Computed values

Boltzmann equation in PET-MAD, on a structure that the potential relaxed and DFT didn't predicts that K$_2$AuInP$_2$ (potassium gold indium phosphide) [Ibam, No. 72] (temperature: 300) has a mean lattice thermal conductivity at 300 K by the Boltzmann equation in a learned potential of 0.62 W/(m K), a lattice thermal conductivity in its best direction at 300 K by the Boltzmann equation in a learned potential of 0.75 W/(m K), a lattice thermal conductivity in its worst direction at 300 K by the Boltzmann equation in a learned potential of 0.55 W/(m K), a ratio of the best direction's lattice thermal conductivity to the worst's at 300 K by the Boltzmann equation in a learned potential of 1.35, a mean lattice thermal conductivity with one isotope of each element at 300 K by the Boltzmann equation in a learned potential of 0.62 W/(m K) and a mean width of the phonons, as a share of their frequency, at 300 K by the Boltzmann equation in a learned potential of 5.9 %.
Boltzmann equation in PET-MAD, on a structure that the potential relaxed and DFT didn't predicts that CsMg$_2$BiTe (cesium magnesium bismuth telluride) [I4mm, No. 107] (temperature: 300) has a mean lattice thermal conductivity at 300 K by the Boltzmann equation in a learned potential of 1.33 W/(m K), a lattice thermal conductivity in its best direction at 300 K by the Boltzmann equation in a learned potential of 1.74 W/(m K), a lattice thermal conductivity in its worst direction at 300 K by the Boltzmann equation in a learned potential of 0.50 W/(m K), a ratio of the best direction's lattice thermal conductivity to the worst's at 300 K by the Boltzmann equation in a learned potential of 3.49, a mean lattice thermal conductivity with one isotope of each element at 300 K by the Boltzmann equation in a learned potential of 1.36 W/(m K) and a mean width of the phonons, as a share of their frequency, at 300 K by the Boltzmann equation in a learned potential of 2.6 %.
Boltzmann equation in PET-OMAD (on a structure that the potential relaxed and DFT didn't) predicts that BiNbO$_4$ (bismuth niobium oxide) [P2/c, No. 13] (temperature: 300) has a mean lattice thermal conductivity at 300 K by the Boltzmann equation in a learned potential of 2.10 W/(m K), a lattice thermal conductivity in its best direction at 300 K by the Boltzmann equation in a learned potential of 2.70 W/(m K), a lattice thermal conductivity in its worst direction at 300 K by the Boltzmann equation in a learned potential of 1.60 W/(m K), a ratio of the best direction's lattice thermal conductivity to the worst's at 300 K by the Boltzmann equation in a learned potential of 1.74, a mean lattice thermal conductivity with one isotope of each element at 300 K by the Boltzmann equation in a learned potential of 2.10 W/(m K) and a mean width of the phonons, as a share of their frequency, at 300 K by the Boltzmann equation in a learned potential of 5.5 %.
Boltzmann equation in PET-MAD, on a structure that the potential relaxed and DFT didn't predicts that CdTeO3 [Pnma] (temperature: 300) has a mean lattice thermal conductivity at 300 K by the Boltzmann equation in a learned potential of 3.31 W/(m K), a lattice thermal conductivity in its best direction at 300 K by the Boltzmann equation in a learned potential of 3.67 W/(m K), a lattice thermal conductivity in its worst direction at 300 K by the Boltzmann equation in a learned potential of 2.92 W/(m K), a ratio of the best direction's lattice thermal conductivity to the worst's at 300 K by the Boltzmann equation in a learned potential of 1.26, a mean lattice thermal conductivity with one isotope of each element at 300 K by the Boltzmann equation in a learned potential of 3.33 W/(m K) and a mean width of the phonons, as a share of their frequency, at 300 K by the Boltzmann equation in a learned potential of 3.5 %.
Boltzmann equation in PET-MAD, on a structure that the potential relaxed and DFT didn't predicts that KNi$_2$CoO$_6$ (potassium nickel cobalt oxide) [P$\bar{3}$1m, No. 162] (temperature: 300) has a mean lattice thermal conductivity at 300 K by the Boltzmann equation in a learned potential of 31.62 W/(m K), a lattice thermal conductivity in its best direction at 300 K by the Boltzmann equation in a learned potential of 46.63 W/(m K), a lattice thermal conductivity in its worst direction at 300 K by the Boltzmann equation in a learned potential of 1.60 W/(m K), a ratio of the best direction's lattice thermal conductivity to the worst's at 300 K by the Boltzmann equation in a learned potential of 29.20, a mean lattice thermal conductivity with one isotope of each element at 300 K by the Boltzmann equation in a learned potential of 33.56 W/(m K) and a mean width of the phonons, as a share of their frequency, at 300 K by the Boltzmann equation in a learned potential of 0.9 %.
Boltzmann equation in PET-MAD, on a structure that the potential relaxed and DFT didn't gives Li$_2$Zn$_3$Mo$_4$N$_8$ (lithium zinc molybdenum nitride) [P$\bar{3}$m1, No. 164] (temperature: 300) a mean lattice thermal conductivity at 300 K by the Boltzmann equation in a learned potential of 23.78 W/(m K), a lattice thermal conductivity in its best direction at 300 K by the Boltzmann equation in a learned potential of 34.10 W/(m K), a lattice thermal conductivity in its worst direction at 300 K by the Boltzmann equation in a learned potential of 3.12 W/(m K), a ratio of the best direction's lattice thermal conductivity to the worst's at 300 K by the Boltzmann equation in a learned potential of 10.92, a mean lattice thermal conductivity with one isotope of each element at 300 K by the Boltzmann equation in a learned potential of 28.40 W/(m K) and a mean width of the phonons, as a share of their frequency, at 300 K by the Boltzmann equation in a learned potential of 0.6 %.
Boltzmann equation in PET-MAD, on a structure that the potential relaxed and DFT didn't predicts that BaPt$_2$S$_4$ (barium platinum sulfide) [Pnma, No. 62] (temperature: 300) has a mean lattice thermal conductivity at 300 K by the Boltzmann equation in a learned potential of 5.01 W/(m K), a lattice thermal conductivity in its best direction at 300 K by the Boltzmann equation in a learned potential of 9.09 W/(m K), a lattice thermal conductivity in its worst direction at 300 K by the Boltzmann equation in a learned potential of 1.56 W/(m K), a ratio of the best direction's lattice thermal conductivity to the worst's at 300 K by the Boltzmann equation in a learned potential of 5.83, a mean lattice thermal conductivity with one isotope of each element at 300 K by the Boltzmann equation in a learned potential of 5.08 W/(m K) and a mean width of the phonons, as a share of their frequency, at 300 K by the Boltzmann equation in a learned potential of 0.8 %.
Boltzmann equation in PET-MAD, on a structure that the potential relaxed and DFT didn't gives Cs2MgF4 [I4/mmm] (temperature: 300) a mean lattice thermal conductivity at 300 K by the Boltzmann equation in a learned potential of 2.20 W/(m K), a lattice thermal conductivity in its best direction at 300 K by the Boltzmann equation in a learned potential of 2.83 W/(m K), a lattice thermal conductivity in its worst direction at 300 K by the Boltzmann equation in a learned potential of 0.93 W/(m K), a ratio of the best direction's lattice thermal conductivity to the worst's at 300 K by the Boltzmann equation in a learned potential of 3.06, a mean lattice thermal conductivity with one isotope of each element at 300 K by the Boltzmann equation in a learned potential of 2.21 W/(m K) and a mean width of the phonons, as a share of their frequency, at 300 K by the Boltzmann equation in a learned potential of 4.5 %.
Boltzmann equation in PET-MAD, on a structure that the potential relaxed and DFT didn't predicts that Rb$_2$Cu$_2$HgP$_2$ (rubidium copper mercury phosphide) [C2/m, No. 12] (temperature: 300) has a mean lattice thermal conductivity at 300 K by the Boltzmann equation in a learned potential of 0.80 W/(m K), a lattice thermal conductivity in its best direction at 300 K by the Boltzmann equation in a learned potential of 0.87 W/(m K), a lattice thermal conductivity in its worst direction at 300 K by the Boltzmann equation in a learned potential of 0.73 W/(m K), a ratio of the best direction's lattice thermal conductivity to the worst's at 300 K by the Boltzmann equation in a learned potential of 1.19, a mean lattice thermal conductivity with one isotope of each element at 300 K by the Boltzmann equation in a learned potential of 0.80 W/(m K) and a mean width of the phonons, as a share of their frequency, at 300 K by the Boltzmann equation in a learned potential of 3.6 %.
Boltzmann equation in PET-MAD, on a structure that the potential relaxed and DFT didn't gives K$_2$TlSb$_2$ (potassium thallium antimonide) [Pnma, No. 62] (temperature: 300) a mean lattice thermal conductivity at 300 K by the Boltzmann equation in a learned potential of 0.23 W/(m K), a lattice thermal conductivity in its best direction at 300 K by the Boltzmann equation in a learned potential of 0.26 W/(m K), a lattice thermal conductivity in its worst direction at 300 K by the Boltzmann equation in a learned potential of 0.21 W/(m K), a ratio of the best direction's lattice thermal conductivity to the worst's at 300 K by the Boltzmann equation in a learned potential of 1.21, a mean lattice thermal conductivity with one isotope of each element at 300 K by the Boltzmann equation in a learned potential of 0.23 W/(m K) and a mean width of the phonons, as a share of their frequency, at 300 K by the Boltzmann equation in a learned potential of 5.9 %.
Boltzmann equation in PET-MAD, on a structure that the potential relaxed and DFT didn't predicts that Ca3PtO4 [Immm] (temperature: 300) has a mean lattice thermal conductivity at 300 K by the Boltzmann equation in a learned potential of 3.69 W/(m K), a lattice thermal conductivity in its best direction at 300 K by the Boltzmann equation in a learned potential of 4.40 W/(m K), a lattice thermal conductivity in its worst direction at 300 K by the Boltzmann equation in a learned potential of 2.78 W/(m K), a ratio of the best direction's lattice thermal conductivity to the worst's at 300 K by the Boltzmann equation in a learned potential of 1.58, a mean lattice thermal conductivity with one isotope of each element at 300 K by the Boltzmann equation in a learned potential of 3.72 W/(m K) and a mean width of the phonons, as a share of their frequency, at 300 K by the Boltzmann equation in a learned potential of 4.2 %.
Boltzmann equation in PET-MAD (on a structure that the potential relaxed and DFT didn't) gives ZrPtGe (zirconium platinum germanide) [F$\bar{4}$3m, No. 216] (temperature: 300) a mean lattice thermal conductivity at 300 K by the Boltzmann equation in a learned potential of 13.10 W/(m K), a lattice thermal conductivity in its best direction at 300 K by the Boltzmann equation in a learned potential of 13.10 W/(m K), a lattice thermal conductivity in its worst direction at 300 K by the Boltzmann equation in a learned potential of 13.1 W/(m K), a ratio of the best direction's lattice thermal conductivity to the worst's at 300 K by the Boltzmann equation in a learned potential of 1.00, a mean lattice thermal conductivity with one isotope of each element at 300 K by the Boltzmann equation in a learned potential of 13.60 W/(m K) and a mean width of the phonons, as a share of their frequency, at 300 K by the Boltzmann equation in a learned potential of 0.6 %.
Boltzmann equation in PET-MAD, on a structure that the potential relaxed and DFT didn't predicts that Be$_2$PdS$_3$ (beryllium palladium sulfide) [P$\bar{4}$m2, No. 115] (temperature: 300) has a mean lattice thermal conductivity at 300 K by the Boltzmann equation in a learned potential of 37.93 W/(m K), a lattice thermal conductivity in its best direction at 300 K by the Boltzmann equation in a learned potential of 51.32 W/(m K), a lattice thermal conductivity in its worst direction at 300 K by the Boltzmann equation in a learned potential of 11.13 W/(m K), a ratio of the best direction's lattice thermal conductivity to the worst's at 300 K by the Boltzmann equation in a learned potential of 4.61, a mean lattice thermal conductivity with one isotope of each element at 300 K by the Boltzmann equation in a learned potential of 41.35 W/(m K) and a mean width of the phonons, as a share of their frequency, at 300 K by the Boltzmann equation in a learned potential of 0.3 %.
Boltzmann equation in PET-MAD, on a structure that the potential relaxed and DFT didn't gives Mg$_3$ZrN$_3$F [Pm$\bar{3}$m, No. 221] (temperature: 300) a mean lattice thermal conductivity at 300 K by the Boltzmann equation in a learned potential of 16.21 W/(m K), a lattice thermal conductivity in its best direction at 300 K by the Boltzmann equation in a learned potential of 16.21 W/(m K), a lattice thermal conductivity in its worst direction at 300 K by the Boltzmann equation in a learned potential of 16.21 W/(m K), a ratio of the best direction's lattice thermal conductivity to the worst's at 300 K by the Boltzmann equation in a learned potential of 1.00, a mean lattice thermal conductivity with one isotope of each element at 300 K by the Boltzmann equation in a learned potential of 16.75 W/(m K) and a mean width of the phonons, as a share of their frequency, at 300 K by the Boltzmann equation in a learned potential of 2.8 %.
Boltzmann equation in PET-MAD, on a structure that the potential relaxed and DFT didn't predicts that BaInPF [R$\bar{3}$m, No. 166] (temperature: 300) has a mean lattice thermal conductivity at 300 K by the Boltzmann equation in a learned potential of 6.79 W/(m K), a lattice thermal conductivity in its best direction at 300 K by the Boltzmann equation in a learned potential of 7.25 W/(m K), a lattice thermal conductivity in its worst direction at 300 K by the Boltzmann equation in a learned potential of 5.88 W/(m K), a ratio of the best direction's lattice thermal conductivity to the worst's at 300 K by the Boltzmann equation in a learned potential of 1.23, a mean lattice thermal conductivity with one isotope of each element at 300 K by the Boltzmann equation in a learned potential of 6.82 W/(m K) and a mean width of the phonons, as a share of their frequency, at 300 K by the Boltzmann equation in a learned potential of 1.5 %.
Boltzmann equation in PET-MAD, on a structure that the potential relaxed and DFT didn't predicts that KAlSe$_2$ (potassium aluminum selenide) [C2/c, No. 15] (temperature: 300) has a mean lattice thermal conductivity at 300 K by the Boltzmann equation in a learned potential of 0.86 W/(m K), a lattice thermal conductivity in its best direction at 300 K by the Boltzmann equation in a learned potential of 1.70 W/(m K), a lattice thermal conductivity in its worst direction at 300 K by the Boltzmann equation in a learned potential of 0.41 W/(m K), a ratio of the best direction's lattice thermal conductivity to the worst's at 300 K by the Boltzmann equation in a learned potential of 4.13, a mean lattice thermal conductivity with one isotope of each element at 300 K by the Boltzmann equation in a learned potential of 0.87 W/(m K) and a mean width of the phonons, as a share of their frequency, at 300 K by the Boltzmann equation in a learned potential of 7.6 %.